{"compound": "orthorhombic W6V5Ti", "space_group": "Immm", "system": "(001) slab, 6.5 Å thin film", "method": "PBEsol", "work function [eV]": 5.0}
{"compound": "Ir2In3", "space_group": "P-3m1", "system": "(0001) surface, 5.5 Å film", "method": "r²SCAN+SOC", "work function [eV]": 4.7}